beta-GaO2H was studied in HSE06 (remark: or more), where its minimum vertical separation between the two lowest conduction bands near the CBM (HSE06) equals 3 eV.